First-principles data

According to r2SCAN+rVV10, a-Si$_{0.892}$N$_{0.108}$:H (7 at.% H, 2.191 g/cm3) (remark: a learned potential made the glass) has a Cahill-Pohl minimum thermal conductivity at 300 K of 1.1 W m⁻¹ K⁻¹, a high-temperature minimum thermal conductivity (Cahill model) of 1.3 W m⁻¹ K⁻¹, a longitudinal elastic wave speed of 7.32 km s⁻¹ and a transverse speed of sound of 4.40 km s⁻¹.